Calculated properties

Ta3Cu [Pm-3n] was studied in DFT (LDA) (remark: without LO-TO splitting), where its top zone-centre optical mode equals 250 cm^-1.
LaNi2 [Fd-3m] (on the lattice of LaRh2) was studied in hybrid DFT (HSE06) (remark: doubtful: the cells may be in different spin or electronic states, so their differences needn't come from the stated change; without LO-TO splitting), where its top zone-centre optical mode equals 172 cm^-1.
Within DFT (r2SCAN), InGa4As3Sb2 [R3m] (remark: without LO-TO splitting) is found to have a top zone-centre optical mode of 259 cm^-1.
As2S2Se [R-3m] was studied in rVV10 (remark: without LO-TO splitting), where its top zone-centre optical mode equals 302 cm^-1.
Within DFT (LDA), Ti2Sn [P63/mmc] (remark: without LO-TO splitting) is found to have a top zone-centre optical mode of 293 cm^-1.
Mn2B2Si [Cmmm] was studied in DFT (LDA) (remark: without LO-TO splitting), where its top zone-centre optical mode equals 974 cm^-1.
SrAl2Se4 [I422] was studied in PET-OMat-S+D3(BJ) (machine-learned potential) (remark: without LO-TO splitting), where its top zone-centre optical mode equals 418 cm^-1.
Within r2SCAN+rVV10, LiSnAs [R-3m] (remark: without LO-TO splitting) is found to have a top zone-centre optical mode of 340 cm^-1.
Within DFT-PBEsol, ordered Si0.1Ge0.9 [I-4m2] (uniaxial strain ε = +0.8% along [110]) (remark: without LO-TO splitting) is found to have a top zone-centre optical mode of 386 cm^-1.
Within MACE-MPA-0 (machine-learned potential), CrB-type TaB (remark: without LO-TO splitting) is found to have a top zone-centre optical mode of 570 cm^-1.
Within PET-OMat-S (machine-learned potential), TiGe [P-6m2] (remark: without LO-TO splitting) is found to have a top zone-centre optical mode of 343 cm^-1.
Within PET-MAD-S 1.6 (machine-learned potential), Fr2K2OCl2 [I4/mmm] (remark: without LO-TO splitting) is found to have a top zone-centre optical mode of 258 cm^-1.